Simulation summary

## SiH2I2 adsorbed on Si-terminated PtSi(011) (axes b < a < c) precovered with 17.7 Pt per nm², 1.58 nm² cell
rev-vdW-DF2 results
remark: this method missed its lab check on clean surfaces; an adsorbed state may be short-lived; it may split as it lands
adsorption energy E_ads (negative = bound): -1.35 eV
change in adsorbate binding energy from the clean surface (positive = weakened, negative = strengthened): -0.77 eV

## Al(dmap)I2 adsorbed on Al-terminated NiAl(100), dmap: 1-dimethylamino-2-propoxide
rev-vdW-DF2 results
remark: this method missed its lab check; some starts fell apart, so it may be short-lived
adsorption energy E_ads (negative = bound): -2.94 eV
formation energy with respect to solid Al and gas-phase CH4, H2O, NH3, HI and H2: -2.15 eV

## Co(acac)3 adsorbed on Si-terminated CoSi2(111) precovered with 4.0 I per nm², 1.49 nm² cell, acac: acetylacetonate
rev-vdW-DF2 results
remark: this method missed its lab check on clean surfaces
adsorption energy E_ads (negative = bound): -1.01 eV

## RuCp2 adsorbed on bare amorphous Al2O3, coverage 0.90 per nm², intact
rev-vdW-DF2//r2SCAN+rVV10 results
remark: not checked against measurements; one small patch, and a learned potential made the glass; a bond of the surface opens
adsorption energy (negative if bound): -1.15 eV

## N2 adsorbed on Ru(0001) precovered with 0.6 cymene per nm², 1.59 nm² cell, cymene: p-cymene
RPBE//rev-vdW-DF2 results
remark: the same calculation in rev-vdW-DF2 missed its lab check on clean surfaces
adsorption energy E_ads (negative = bound): -0.26 eV

## CO adsorbed on amorphous Si3N4 with 4.3 F and 4.3 NH per nm², coverage 0.86 per nm², intact
ωB97M-V//r2SCAN+rVV10 results
remark: not checked against measurements; one small patch, and a learned potential made the glass; the surface is metastable, as it has a lower form; at best metastable, as a reacted form is lower in r2SCAN+rVV10
adsorption energy (negative if bound): -0.27 eV

## Al(acac)(CH3)2 adsorbed on Al/Cu-terminated θ-CuAl2(101), acac: acetylacetonate
optB88-vdW//rev-vdW-DF2 results
remark: the same calculation in rev-vdW-DF2 missed its lab check
adsorption energy E_ads (negative = bound): -1.31 eV
formation energy (reference phases: Al(s), CH4(g), H2O(g), H2(g)): 3.00 eV

## TaI5 on CH3-covered, Al-terminated Al3Ta(110) (CH3 coverage 7.2 nm⁻²), supercell area of 1.4 nm²
r2SCAN+rVV10//rev-vdW-DF2 results
remark: the same calculation in rev-vdW-DF2 missed its lab check on clean surfaces; the layer has a lower arrangement that the search missed
adsorption energy E_ads (negative = bound): -0.71 eV

## SiH4 on Si-terminated Mo3Si(110) with 17.7 F atoms per nm² preadsorbed, supercell area of 1.35 nm²
optB88-vdW//rev-vdW-DF2 results
remark: the same calculation in rev-vdW-DF2 missed its lab check on clean surfaces; the surface itself rearranges; it may split as it lands
adsorption energy E_ads (negative = bound): -0.27 eV

## atomic Cl adsorbed on Al/Co-terminated CoAl(110) precovered with 17.6 Co per nm², 0.91 nm² cell
rev-vdW-DF2 results
remark: this method missed its lab check on clean surfaces
adsorption energy E_ads (negative = bound): -4.06 eV
change in adsorbate binding energy from the clean surface (positive = weakened, negative = strengthened): -0.25 eV

## SiCl4 on CoSi(100) with mixed Co/Si termination and a Me-amd precoverage of 3.2 per nm², 1.56 nm² cell, Me-amd: N,N'-dimethylacetamidinate
RPBE//rev-vdW-DF2 results
remark: the same calculation in rev-vdW-DF2 missed its lab check on clean surfaces; the layer has a lower arrangement that the search missed
adsorption energy E_ads (negative = bound): -0.02 eV

## AlI3 adsorbed on Al/Sc-terminated Al3Sc(111) precovered with 2.5 (MeCp) per nm², supercell area of 2.03 nm²
r2SCAN+rVV10//rev-vdW-DF2 results
remark: the same calculation in rev-vdW-DF2 missed its lab check on clean surfaces; the surface itself rearranges; it may split as it lands; may include a further rebuilding of the surface
adsorption energy E_ads (negative = bound): -1.68 eV

## aniline adsorbed on AlN(10-10), with one F on each top Al and one H on each top N, intact molecule, surface coverage 1.08 nm^-2
HSE06-D3//r2SCAN+rVV10 results
remark: not checked against measurements
adsorption energy (negative if bound): -0.92 eV

## Ta(NtBu)(NEt2)3 adsorbed on Si(100)-(2×1), with one F on each dimer atom, intact molecule, surface coverage 0.42 nm^-2
HSE06-D3//r2SCAN+rVV10 results
remark: not checked against measurements; at best metastable, as a reacted form is lower in r2SCAN+rVV10
adsorption energy (negative if bound): -0.93 eV

## adsorbed N2H4 on Rh(111) with preadsorbed PF3 at 3.0 per nm², supercell area of 1.01 nm²
optB88-vdW//rev-vdW-DF2 results
remark: the same calculation in rev-vdW-DF2 missed its lab check on clean surfaces
adsorption energy E_ads (negative = bound): -1.82 eV
change in adsorbate binding energy from the clean surface (positive = weakened, negative = strengthened): -0.30 eV

## Al(CH3)3 adsorbed on Al-terminated Al3Ti(110) precovered with 8.6 Br per nm², 1.4 nm² cell
RPBE//rev-vdW-DF2 results
remark: the same calculation in rev-vdW-DF2 missed its lab check on clean surfaces; the surface itself rearranges; the layer rearranges into a lower form than its reference; an adsorbed state may be short-lived; it may split as it lands; the layer has a lower arrangement that the search missed; may include a further rebuilding of the surface
adsorption energy E_ads (negative = bound): 0.17 eV

## NH2 adsorbed on α-cristobalite SiO2(101) with 4.9 NH2 per nm², intact molecule, surface coverage 0.61 nm^-2
HSE06-D3//r2SCAN+rVV10 results
remark: not checked against measurements; the surface is metastable, as it has a lower form
adsorption energy (negative if bound): -0.41 eV

## CO adsorbed on Mo(321) precovered with 9.0 CO per nm², 1.11 nm² cell
RPBE//rev-vdW-DF2 results
remark: the same calculation in rev-vdW-DF2 missed its lab check on clean surfaces; the surface itself rearranges; the layer rearranges into a lower form than its reference; the search may have missed a lower arrangement of the layer
adsorption energy E_ads (negative = bound): -0.68 eV
change in adsorbate binding energy from the clean surface (positive = weakened, negative = strengthened): 0.91 eV

## SiCl4 adsorbed on Si-terminated TaSi2(10-12) precovered with 6.5 I per nm², 1.53 nm² cell
r2SCAN+rVV10//rev-vdW-DF2 results
remark: the same calculation in rev-vdW-DF2 missed its lab check on clean surfaces; the surface itself rearranges; an adsorbed state may be short-lived; the search may have missed a lower arrangement of the layer
adsorption energy E_ads (negative = bound): -0.49 eV
change in adsorbate binding energy from the clean surface (positive = weakened, negative = strengthened): -0.06 eV

## hexafluorobutadiene adsorbed on bare GaN(10-10), intact molecule, surface coverage 1.01 nm^-2
ωB97M-V//r2SCAN+rVV10 results
remark: not checked against measurements
adsorption energy (negative if bound): -3.76 eV

## InMe3 adsorbed on Ge(111), with one H on each top Ge atom, coverage 0.80 per nm², intact
rev-vdW-DF2//r2SCAN+rVV10 results
remark: not checked against measurements; at best metastable, as a reacted form is lower in r2SCAN+rVV10
adsorption energy (negative if bound): -0.40 eV

## O2 adsorbed on the (211) surface of iridium precovered with 1.6 hfac per nm², 1.82 nm² cell, hfac: hexafluoroacetylacetonate
rev-vdW-DF2 results
remark: this method missed its lab check on clean surfaces
adsorption energy E_ads (negative = bound): -2.80 eV

## SiH2Cl2 adsorbed on Ru/Si-terminated CsCl-type RuSi(110) precovered with 7.2 Cl per nm², supercell area of 0.97 nm²
rev-vdW-DF2 results
remark: this method missed its lab check on clean surfaces; the layer rearranges into a higher form than its reference, and a lower one may exist
adsorption energy E_ads (negative = bound): -0.60 eV

## ZrCp(NMe2)3 adsorbed on fluorinated β-Ga2O3(010), with 2.9 terminal F and 8.7 bridging F per nm², intact molecule, surface coverage 0.73 nm^-2
rev-vdW-DF2//r2SCAN+rVV10 results
remark: not checked against measurements; the surface is metastable, as it has a lower form; a bond of the surface opens
adsorption energy (negative if bound): -2.86 eV

## OH adsorbed on InP(100)-(2×2), ending in P dimers with one H each, intact molecule, surface coverage 0.72 nm^-2
ωB97M-V//r2SCAN+rVV10 results
remark: not checked against measurements; a bond of the surface opens
adsorption energy (negative if bound): -2.32 eV

## trisilylamine adsorbed on chlorinated rutile TiO2(110), with 2.6 terminal Cl and 2.6 bridging Cl per nm², intact molecule, surface coverage 0.87 nm^-2
r2SCAN+rVV10 results
remark: not checked against measurements; depends on the slab's thickness; at best metastable, as a reacted form is lower in r2SCAN+rVV10
adsorption energy (negative if bound): -0.94 eV

## atomic I adsorbed on Ni/Si-terminated NiSi(111) precovered with 1.9 (EtCp) per nm², supercell area of 1.54 nm²
optB88-vdW//rev-vdW-DF2 results
remark: the same calculation in rev-vdW-DF2 missed its lab check on clean surfaces
adsorption energy E_ads (negative = bound): -2.92 eV

## CF3(ads) on bare monoclinic-phase HfO2(-111), intact molecule, surface coverage 0.76 nm^-2
ωB97M-V//r2SCAN+rVV10 results
remark: not checked against measurements
adsorption energy (negative if bound): -1.28 eV

## adsorbed CH3CHCHN(CH3)CH3 on Al-terminated Ni2Al3(10-11)
optB88-vdW//rev-vdW-DF2 results
remark: the same calculation in rev-vdW-DF2 missed its lab check
adsorption energy E_ads (negative = bound): -2.30 eV
energy of formation from CH4(g), NH3(g) and H2(g): 2.66 eV

## CF2 on the hydrogen-terminated diamond (111) surface (one H per top-layer C atom), intact molecule, surface coverage 1.14 nm^-2
ωB97M-V//r2SCAN+rVV10 results
remark: not checked against measurements
adsorption energy (negative if bound): -0.14 eV

## atomic N/Re(0001), clean surface, surface coverage 0.95 /nm²
r2SCAN+rVV10 results
remark: this method missed its lab check
adsorption energy (negative if bound): -6.49 eV
ΔE_ads relative to ½ N2(g): -1.69 eV

## CH3CH(CH3)CH3 adsorbed on Al-terminated γ-TiAl(110) precovered with 4.4 Al(CH3) per nm², supercell area of 1.37 nm²
r2SCAN+rVV10//rev-vdW-DF2 results
remark: the same calculation in rev-vdW-DF2 missed its lab check on clean surfaces; the slab's lower magnetic state isn't used
adsorption energy E_ads (negative = bound): -0.31 eV
change in adsorbate binding energy from the clean surface (positive = weakened, negative = strengthened): 0.00 eV